Simulation summary

silver iridium fluoride Ag₇IrF₁₂ [No. 2] / r2SCAN / logarithmic volume derivative of the magnetic moment: -0.20 / bulk modulus: 44.3 GPa
CrI₂F₂ [No. 65] / r²SCAN+U+rVV10 / electric field gradient Vzz at Cr: -1.90 ×10²¹ V/m² / EFG asymmetry parameter η at the Cr site: 0.77 / absolute value of eQV_zz/h at the chromium nucleus: 6.88 MHz / position of the highest-frequency peak in the chromium NQR spectrum: 3.76 MHz / electric field gradient Vzz at I: -66.6 ×10²¹ V/m² / EFG asymmetry parameter η at the I site: 0.98
intermetallic MoMnFe₂ [No. 216] / r2SCAN / formation energy: 0.16 eV atom⁻¹
lanthanum tin germanide La₅SnGe₂ [No. 140] / r2SCAN / formation energy: -0.85 eV atom⁻¹
intermetallic Ni₂Pt₆Ga [No. 12] / r2SCAN / logarithmic volume derivative of the magnetic moment: 1.63 / bulk modulus: 225 GPa
MgTiNiZn [F-43m] / r2SCAN / minimum magnesium–zinc bond distance d_min: 2.66 Å / minimum titanium–nickel bond distance d_min: 2.66 Å
cesium rubidium copper arsenide CsRb₂Cu₃As₂ [No. 166] / r²SCAN+rVV10 / valence-band separation Ev1 − Ev2: 0.00 eV
CaP₂S₆ [No. 15] / r2SCAN / C46: 1.0 GPa
CaCo6As4 [P-6m2] / r2SCAN / number of 3d electrons per cobalt atom in filled states: 8.0 / occupied Co 3d band centre relative to EF: -1.96 eV / number of 4s electrons per arsenic atom in filled states: 1.6 / occupied As 4s band centre relative to EF: -12.34 eV / number of 4p electrons per arsenic atom in filled states: 3.8 / occupied As 4p band centre relative to EF: -4.76 eV
strontium copper neptunium oxide Sr₂CuNpO₆ [No. 12] / r²SCAN+U / number of 3d electrons per copper atom in filled states: 9.2 / centre of gravity of the occupied Cu 3d states with respect to the top of the valence band: -3.55 eV / number of 6d electrons per neptunium atom in filled states: 1.7 / centre of gravity of the occupied Np 6d states with respect to the top of the valence band: -3.77 eV / number of 5f electrons per neptunium atom in filled states: 3.7 / centre of gravity of the occupied Np 5f states with respect to the top of the valence band: -1.73 eV
SrPt2In [R-3m] / r2SCAN / interband ε2 at 0.5 eV: 52 / interband ε2 at 0.75 eV: 36 / interband ε2 at 1 eV: 22 / interband ε2 at 1.25 eV: 11 / interband ε2 at 1.5 eV: 14 / interband ε2 at 2 eV: 8.2
Sr4Nb3VO12 [Im-3m] / r²SCAN+U / number of 4d electrons per niobium atom in filled states: 2.8 / occupied Nb 4d band centre relative to EF: -6.45 eV / number of 3d electrons per vanadium atom in filled states: 3.3 / occupied V 3d band centre relative to EF: -2.37 eV / number of 2p electrons per oxygen atom in filled states: 5.0 / occupied O 2p band centre relative to EF: -5.68 eV